Simulation summary

When trigonal Te (P3121) (+1.5% biaxial strain in the (10-10) plane) is calculated with MS2, the min. optical phonon freq. at Γ (imag. as negative) is 83.06 cm-1. We ran LDA on rutile SnO2 (P42/mnm) (-1% biaxial strain in the (110) plane) and found that its min. optical phonon freq. at Γ (imag. as negative) is 63.31 cm-1. We ran MACE-MPA-0 (machine-learned potential) on trigonal LiOSY (P3m1) and found that its min. optical phonon freq. at Γ (imag. as negative) is 106.5 cm-1. When tetragonal HfO4Ta (I4_1/a) is calculated with MACE-MPA-0 (machine-learned potential), the min. optical phonon freq. at Γ (imag. as negative) is -77.51 cm-1. We ran revPBE on a sheet of WS2 and found that its min. optical phonon freq. at Γ (imag. as negative) is 286.7 cm-1. We ran PET-OMat-S (machine-learned potential) on cubic perovskite CaO3Zr (pressure: 4.5 GPa) and found that its min. optical phonon freq. at Γ (imag. as negative) is -170.6 cm-1. When zircon-type LuVO4 (I41/amd) (+3% uniaxial strain along [001]) is calculated with PBE, the min. optical phonon freq. at Γ (imag. as negative) is 88.65 cm-1. We ran MACE-MPA-0 (machine-learned potential) on rhombohedral LiNbS3 (R-3c) and found that its min. optical phonon freq. at Γ (imag. as negative) is -142.7 cm-1. When trigonal Al3AsP2 (P3m1) (+1.5% [0001] uniaxial strain, lateral dimensions fixed) is calculated with SevenNet-0 (machine-learned potential), the min. optical phonon freq. at Γ (imag. as negative) is 86.44 cm-1. When Ga4TeSeS2 (P3m1) (+1.6% biaxial strain in the (0001) plane) is calculated with SevenNet-0+D3(BJ) (machine-learned potential), the min. optical phonon freq. at Γ (imag. as negative) is 19.25 cm-1. We ran SevenNet-l3i5 (machine-learned potential) on SiZrO4 (I-4m2) (-3.6% biaxial strain in the (001) plane) and found that its min. optical phonon freq. at Γ (imag. as negative) is 131.7 cm-1. We ran revPBE on cubic BaO3Zr (Pm-3m) (under uniaxial strain of -2.4% in the [111] direction) and found that its min. optical phonon freq. at Γ (imag. as negative) is 94.59 cm-1. When hexagonal STeW (P-6m2) (under biaxial strain of -2.4% in the (0001) plane) is calculated with PBE+D3(BJ), the min. optical phonon freq. at Γ (imag. as negative) is 31.28 cm-1. We ran PBEsol on wurtzite GaP (P63mc) and found that its min. optical phonon freq. at Γ (imag. as negative) is 73.22 cm-1. When trigonal HfTe2 (P-3m1) (-4.5% [1-100] uniaxial strain, lateral dimensions fixed) is calculated with r2SCAN+rVV10, the min. optical phonon freq. at Γ (imag. as negative) is 98.43 cm-1. We ran PBE on cubic ScSi4Sn3 (Pm-3m) and found that its min. optical phonon freq. at Γ (imag. as negative) is -70.60 cm-1. When rhombohedral GaN2Y (R-3m) is calculated with PW91, the min. optical phonon freq. at Γ (imag. as negative) is 88.05 cm-1. We ran Tersoff (force field) on wurtzite OZn (under uniaxial strain of -1.6% in the [1-100] direction) and found that its min. optical phonon freq. at Γ (imag. as negative) is 137.1 cm-1. We ran PBEsol on trigonal AlN3ScY (P3m1) and found that its min. optical phonon freq. at Γ (imag. as negative) is 61.35 cm-1 and its orientationally averaged electronic relative permittivity ε_r,∞ is 6.543. When Ag3Cu3Sn2 (R-3m) is calculated with MACE-MPA-0 (machine-learned potential), the min. optical phonon freq. at Γ (imag. as negative) is 37.93 cm-1. When hexagonal BiLi3 (P6_3/mmc) (under uniaxial strain of +0.8% in the [11-20] direction) is calculated with PET-OMat-S (machine-learned potential), the min. optical phonon freq. at Γ (imag. as negative) is 37.07 cm-1. We ran r²SCAN on trigonal CGe2 (P-3m1) and found that its min. optical phonon freq. at Γ (imag. as negative) is 69.73 cm-1. We ran PBEsol on NiCo2Te4 (Fd-3m) and found that its min. optical phonon freq. at Γ (imag. as negative) is 87.66 cm-1. We ran PBEsol on tetragonal HgS4Zn3 (P-4m2) and found that its min. optical phonon freq. at Γ (imag. as negative) is 32.78 cm-1. When tetragonal O3PbTi is calculated with PBEsol, the min. optical phonon freq. at Γ (imag. as negative) is 87.14 cm-1. When a 2D sheet of MoSe4Ta is calculated with r²SCAN, the min. optical phonon freq. at Γ (imag. as negative) is 88.38 cm-1. We ran SevenNet-l3i5 (machine-learned potential) on monoclinic C3CrTa2 (C2/m) and found that its min. optical phonon freq. at Γ (imag. as negative) is 67.76 cm-1. We ran MACE-MPA-0 (machine-learned potential) on cubic Cr3InN (Pm-3m) and found that its min. optical phonon freq. at Γ (imag. as negative) is 34.09 cm-1. We ran PET-OMat-S (machine-learned potential) on hexagonal BiCu2Sb (P-6m2) and found that its min. optical phonon freq. at Γ (imag. as negative) is 60.89 cm-1. When InAl2Sb3 (P3m1) is calculated with SevenNet-l3i5 (machine-learned potential), the min. optical phonon freq. at Γ (imag. as negative) is 31.95 cm-1. When tetragonal CoRuV4 (P4/mmm) is calculated with SevenNet-0 (machine-learned potential), the min. optical phonon freq. at Γ (imag. as negative) is 26.83 cm-1. We ran GFN1-xTB (tight binding) on hexagonal AlAs6B5 (P-62m) and found that its min. optical phonon freq. at Γ (imag. as negative) is -270.8 cm-1.